Calculated properties

formula; system; theory; remark; result
the reaction Ni(CH3N(CH3)CHCH(CH3)O)* → Ni* + CH3N(CH3)CHCH(CH3)O* on Si-terminated NiSi2(111); -; optB88-vdW//rev-vdW-DF2; this method puts whole depositions too far uphill; ΔE_rxn (species adsorbed separately) 0.29 eV
reaction Si(CH3)(OCH(CH2N(CH3)2)(CH3))* → dmap* + SiCH3* on Cu(111); dmap: 1-dimethylamino-2-propoxide; rev-vdW-DF2; not checked against measurements; ΔE_rxn (species adsorbed separately) 0.70 eV
amorphous SiCN:H with a hydrogen content of 39 at.% (simulation cell Si36N22C28H54); reaction Si-CH3 + NH3 → Si-NH2 + CH4 of one molecule with one Si-CH3 bond, at a typical Si–C linkage of 1.87 Å, target Si bonded to 2 N and 2 C, leaving C to 3 H and 1 Si, with Si–C–X angles of 110°, 111° and 113°; r2SCAN+rVV10; "this method missed its lab check on reaction energies; the glass is a bond-switching model"; energy of reaction (referenced to the free gas and pristine glass, with the byproduct desorbed to the gas phase, negative when favorable) -0.76 eV
methylated amorphous SiO2 (a model of SiOCH), with 2.8 Si-CH3 and 1.4 OH per nm²; reaction O-H* + MoCp2H2 → O-MoH(C5H5)2* + H2 (MoCp2H2 = bis(cyclopentadienyl)dihydridomolybdenum), 1.45 nm² cell; HSE06-D3(BJ)//r2SCAN+rVV10; "not checked against measurements; one patch of a glass that a learned potential made; the slab may have a lower form"; "energy change of reaction from isolated reactants to adsorbed products -0.56 eV; overall reaction energy, separated reactants to separated products -0.46 eV; energy required to desorb the gaseous product 0.10 eV"
elementary step MoO(NH2)Cl4* + H* → MoO(NH2)Cl3* + HCl* on β-Mo2N(001) with mixed Mo/N termination; -; optB88-vdW//rev-vdW-DF2; this method puts whole depositions too far uphill; ΔE_rxn (species adsorbed separately) -0.55 eV
the reaction CH3CHCHC(CH3)O* → CH3CCHC(CH3)O* + H* on Al/Ir-terminated IrAl(110); -; r2SCAN+rVV10//rev-vdW-DF2; not checked against measurements; ΔE_rxn (species adsorbed separately) -0.22 eV
bare TiN(100); "reaction MoO2Cl2 → MoO2Cl2* (between the inhibitors) at a full inhibitor layer of butylamine (bound by BuNH2 → C4H10N* + ½ H2; 5.6 per nm²), 1.78 nm² cell"; r2SCAN+rVV10; not checked against measurements; energy change of reaction from isolated reactants to adsorbed products -3.09 eV
reaction (Cp)* → cyclo[CCHCHCHCH]* + H* on Ru/Si-terminated CsCl-type RuSi(110); -; rev-vdW-DF2; not checked against measurements; ΔE_rxn (species adsorbed separately) 0.36 eV
amorphous Si3N4 with 4.3 NH2 and 4.3 NH per nm²; "reaction N-H* + HfCp(NMe2)3 → N-Hf(C5H5)(NMe2)2* + HNMe2 (HfCp(NMe2)3 = (cyclopentadienyl)tris(dimethylamido)hafnium) at a full inhibitor layer of butylamine (bound by BuNH2 → C4H11N*; 1.7 per nm²), 1.16 nm² cell"; r2SCAN+rVV10; "not checked against measurements; a spectator ligand has slipped on or left its metal; its edge-sharing tetrahedra may be unusually reactive; one patch of a glass that a learned potential made; the slab has a lower form"; energy change of reaction from isolated reactants to adsorbed products -0.54 eV
AlF2(ads) → AlF(ads) + F(ads) on RhAl(110) with mixed Al/Rh termination; -; r2SCAN+rVV10//rev-vdW-DF2; this method puts whole depositions too far uphill; ΔE_rxn (species adsorbed separately) 0.71 eV
surface step AlH3* + ScBr3* → AlH3Br* + ScBr2* on the Al/Sc-terminated (111) face of Al3Sc; -; optB88-vdW//rev-vdW-DF2; this method puts whole depositions too far uphill; ΔE_rxn (species adsorbed separately) 1.13 eV
diamond(111), with one H on each top C atom; reaction C-H* + Hf(NMe2)4 → C-Hf(NMe2)3* + HNMe2 (ligand exchange on a hydrogen-ended surface), surface supercell of 0.88 nm²; RPBE//r2SCAN+rVV10; not checked against measurements; "reaction energy ΔE, separated reactants → separated products 2.78 eV; reaction energy for the lowest-energy site found, between separated reactants and separated products 2.70 eV"
the reaction CH2C(O)CHC(CH)O* → CH2C(O)CHC(C)O* + H* on Mo(321); -; r2SCAN+rVV10//rev-vdW-DF2; not checked against measurements; ΔE_rxn (species adsorbed separately) -0.69 eV
reaction Mo(N(CH3)2)4* → Mo(CH3NCH2)(N(CH3)2)3* + H* on Si-terminated hexagonal MoSi2(10-11); -; optB88-vdW//rev-vdW-DF2; this method puts whole depositions too far uphill; ΔE_rxn (species adsorbed separately) -0.39 eV
bare Ru(0001); "reaction AlCl3 → AlCl2* + Cl* at a full inhibitor layer of (dimethylamino)trimethylsilane (bound by SiMe3(NMe2) → SiC5H14N* + ½ H2; 1.9 per nm²), less one molecule per cell,, 1.57 nm² cell"; optB88-vdW//r2SCAN+rVV10; not checked against measurements; energy change of reaction from isolated reactants to adsorbed products -2.77 eV
dissociation of cyclo[CH(O)CH2CH2CHCHCH2CH2CH]* into COD* and O* on the Ir(211) surface; cod: 1,5-cyclooctadiene; RPBE//rev-vdW-DF2; not checked against measurements; ΔE_rxn (species adsorbed separately) -1.04 eV
SiH2OC(CH3)(CHC(CH3)(O))* → acac* + SiH2* on the Si-terminated (011) surface of MnP-type RhSi (b < a < c); acac: acetylacetonate; rev-vdW-DF2; not checked against measurements; ΔE_rxn (species adsorbed separately) 0.74 eV
bare W(110); "reaction Hf(OiPr)4 → C12H27HfO4* + H* (by C-H scission; Hf(OiPr)4 = tetraisopropoxohafnium) at a full inhibitor layer of aniline (bound by aniline → C6H6N* + ½ H2; 2.0 per nm²), 1.48 nm² cell"; rev-vdW-DF2//r2SCAN+rVV10; "not checked against measurements; no path to this product was searched"; energy change of reaction from isolated reactants to adsorbed products -1.59 eV
the reaction CHNH2* → CNH2* + H* on Al-terminated θ-CuAl2(001); -; optB88-vdW//rev-vdW-DF2; not checked against measurements; ΔE_rxn (species adsorbed separately) 1.22 eV
unpassivated, adsorbate-free p(2x2) Si(100) with asymmetric surface dimers; reaction SiHCl3 → SiHCl2* + Cl*, supercell area of 1.18 nm²; r2SCAN+rVV10; not checked against measurements; energy change of reaction from isolated reactants to adsorbed products -2.45 eV
the reaction SiHF2* → SiHF* + F* on Si-terminated C54-TiSi2(111); -; r2SCAN+rVV10//rev-vdW-DF2; not checked against measurements; ΔE_rxn (species adsorbed separately) 0.23 eV
H-capped germanium (100)-(2×1) surface, one H on each atom of the dimers; reaction GeH4 → GeH3* + H*, supercell area of 1.28 nm²; r2SCAN+rVV10; not checked against measurements; energy change of reaction from isolated reactants to adsorbed products -0.29 eV
reaction HF* → F* + H* on Ni/Si-terminated NiSi(010) (axes b < a < c); -; rev-vdW-DF2; not checked against measurements; ΔE_rxn (species adsorbed separately) -1.82 eV
low-k organosilicate glass (SiCOH) with a 2:3 CH3:Si ratio (Si27C18O45H54 supercell); reaction Si-CH3 + NH3 → Si-NH2 + CH4 of one molecule with one Si-CH3 bond, min. found across such bonds; r2SCAN on r2SCAN+rVV10 geometries; "the same calculation in r2SCAN+rVV10 missed its lab check on reaction energies; the glass is a bond-switching model"; energy of reaction (referenced to the free gas and pristine glass, with the byproduct desorbed to the gas phase, negative when favorable) -0.85 eV
the reaction cyclo[CH2CH2CH2CH2CH2CH]* → cyclo[CH2CH2CH2CH2CHCH]* + H* on Rh(111); -; rev-vdW-DF2; not checked against measurements; ΔE_rxn (species adsorbed separately) -0.34 eV
dissociation step Al(CH3CH(CH2)CH3)2Cl(ad) → Al(CH3CH(CH2)CH3)2(ad) + Cl(ad) on the Al/Ni-terminated NiAl(110) slab; -; r2SCAN+rVV10//rev-vdW-DF2; this method puts whole depositions too far uphill; ΔE_rxn (species adsorbed separately) 0.07 eV
borophosphosilicate glass with three B and two P to 14 Si (modelled as Si28B6P4O75); reaction B-O + HCl → B-Cl + H-O of one molecule with one B-O bond, at one 1.36 Å bond picked as typical, with the attacked B bonded to 3 O, and the leaving O to 1 B and 1 Si at an angle of 137° to the bond; rev-vdW-DF2 on r2SCAN+rVV10 geometries; "the same calculation in r2SCAN+rVV10 missed its lab check on reaction energies; the glass is a bond-switching model; the attacked bond doesn't fully break"; product-state energy with the free molecule plus empty glass as the zero of energy (negative = more stable) 0.50 eV
a-Al2O3 with an OH site density of 7.2 sites/nm²; reaction O-H* + hexyne → O-(hexyne·H)* (hexyne = 3-hexyne), supercell area of 1.11 nm²; optB88-vdW//r2SCAN+rVV10; "not checked against measurements; includes a surface proton's move; one patch of a glass that a learned potential made; the slab has a lower form"; energy change from isolated reactants to adsorbed products, surface annealed -0.74 eV
vitreous Y2Si2O7; reaction Y-O + H2O → Y-OH + H-O of one molecule with one Y-O bond, for a single typical 2.31 Å bond, target Y 7-fold coordinated by O, leaving O attached to 1 Si and 2 Y at 87° and 127° to the bond; rev-vdW-DF2 on r2SCAN+rVV10 geometries; "the same calculation in r2SCAN+rVV10 missed its lab check on reaction energies; a learned potential made the glass; other bonds change too; the search is unsure in glasses with a metal; the attacked bond doesn't fully break"; product-state energy with the free molecule plus empty glass as the zero of energy (negative = more stable) 0.13 eV
step in which adsorbed Al(CH3)2Cl and adsorbed RuF5 react to give adsorbed Al(CH3)2ClF and adsorbed RuF4 on Al-terminated RuAl(100); -; RPBE//rev-vdW-DF2; this method puts whole depositions too far uphill; ΔE_rxn (species adsorbed separately) -2.20 eV
scission of CH2CHCH* into CHCHCH* and H* on the (100) face of the δ phase of Ni2Si terminated by Ni (axes b < a < c); -; RPBE//rev-vdW-DF2; not checked against measurements; ΔE_rxn (species adsorbed separately) 0.14 eV
a-HfO2 with an OH site density of 6.7 sites/nm²; reaction OH* + tBuCOOH → O2CtBu* + H2O (tBuCOOH = pivalic acid), supercell area of 1.19 nm²; optB88-vdW//r2SCAN+rVV10; "not checked against measurements; one patch of a glass that a learned potential made; other bonds change too"; "energy change of reaction from isolated reactants to adsorbed products -1.67 eV; overall reaction energy, separated reactants to separated products -0.62 eV; energy required to desorb the gaseous product 1.05 eV"